Computed values

When V_O-Sn_Hf in monoclinic HfO2 (O site, CN = 3 (Hf), d_avg = 2.08 Å, M = 0 μB (q = +2), 1 μB (q = +1), metastable at q = +1) is calculated with HSE06 hybrid DFT (remark: one charge is never the lowest (negative U); such values missed their lab check), the E(q = +2, Req of q = +1) − E(q = +2, Req of q = +2) is 1.62 eV, the HR factor, q = +2, starting at the q = +1 geometry is 52, the energy of the effective phonon mode at charge +2, 1D configuration coordinate for the +2/+1 transition is 28 meV, the E(q = +1, Req of q = +2) − E(q = +1, Req of q = +1) is 1.51 eV, the HR factor, q = +1, starting at the q = +2 geometry is 47 and the energy of the effective phonon mode at charge +1, 1D configuration coordinate for the +2/+1 transition is 28 meV.